r²SCAN gives Pb on the Zn site in Zn₂SnO₄ (zinc orthostannate) in P4₁22 (4c site, 4-fold coordinated by oxygen, average site–O distance 1.99 Å) a Bader charge of the Pb atom (defect charge +2) of 2.05 e, a Bader charge of the Pb atom (defect charge +1) of 1.70 e and a Bader charge of the Pb atom (defect charge 0) of 1.43 e.

r2SCAN+rVV10 gives charge-compensated Sr-doped tetragonal HfO₂ (P42/nmc) with Sr on 3.12% of cation sites and vacancies on 1.56% of O sites (on a (111) polar-phase template at -3% epitaxial strain, in its own energetically favored orientation, one Hf₃₁SrO₆₃ quasirandom configuration) (remark: the tetragonal cell is distorted, and is tetragonal only on average) a mean Bader charge of Sr of 1.58 e, a mean Bader charge of Hf of 2.72 e and a mean Bader charge of O of -1.36 e.

RPBE//r2SCAN+rVV10 gives the reaction Bi (adatom) + Ge (top layer) → Bi (top layer) + Ge (adatom) (an adatom's exchange into the top layer) on clean Ge(001) 2×1 (2.56 nm² surface cell) (remark: not checked against measurements) an activation barrier of 0.72 eV and a reverse barrier of 0.72 eV.

transition-state theory on rev-vdW-DF2//r2SCAN+rVV10 gives methoxo(methyl)bis(methylcyclopentadienyl)hafnium adsorbed on a full inhibitor layer of (dimethylamino)trimethylsilane (bound by SiMe3(NMe2) + H* → SiC3H9* + C2H7N; 2.5 per nm²) on OH-terminated amorphous HfO₂ (6.7 OH nm⁻²) (at a gas pressure of 10 Pa, in a 1.19 nm² simulation cell) (remark: not checked against measurements; one patch of a glass that a learned potential made; with estimated vibrations) a log10 of the equilibrium fractional coverage by the intact molecule, ignoring reactions (250 °C) of -9.3.

r²SCAN gives C (carbon) in Fd-3m (hydrostatic pressure fixed at 4 GPa) a lattice constant a of 3.548 Å. Experimentally, C (diamond, Fd-3m) at ambient pressure has a = 3.57 Å (experimental reference value).

DD-PBE0 on HSE06 geometries gives Mg on the Hf site in ordered Hf₀.₅Zr₀.₅O₂ in Pc (polar orthorhombic phase, Hf and Zr in alternate (001) planes, charge -1, spin 1/2, about C1 symmetry, nucleus: O with 1 Hf at 1.99 Å, 1 Zr at 2.08 Å and 1 Mg at 2.16 Å, 2.67 Å from the atom with the most spin) an isotropic ¹⁷O hyperfine coupling a of -6.50 MHz, an axial ¹⁷O hyperfine coupling b (A∥ = a + 2b) of -7.30 MHz, a quadrupole coupling eQVzz/h of ¹⁷O of -0.88 MHz and a net spin on the atom (in its Voronoi cell) of 0.041 electrons.

r2SCAN molecular dynamics gives one impact of a neutral 6.8 eV Xe atom on bare Pt(111) (incident at 45° from the normal, on a line that passes 1.30 Å from Pt at the top and 0.93 Å from Pt at the top, slab at 0 K, depths below the host's highest atom, negative above it) (remark: one trajectory, not a mean) a kinetic energy of the projectile (at 1.3 fs) of 6.85 eV, a kinetic energy of the projectile (at 24 fs) of 6.89 eV, a kinetic energy of the projectile (at 44.4 fs) of 6.91 eV, a kinetic energy of the projectile (at 64.9 fs) of 6.82 eV, a kinetic energy of the projectile (at 85.6 fs) of 6.38 eV and a kinetic energy of the projectile (at 107.5 fs) of 5.18 eV.

r2SCAN on HSE06 geometries predicts that the O interstitial neighboring the O interstitial in β-silicon nitride (defect charge -1, electron spin 1/2, point symmetry ~C1) has a net spin on all the N atoms of 0.88 electrons, a net spin on all the O atoms of 0.08 electrons and a net spin on all the Si atoms of 0.04 electrons.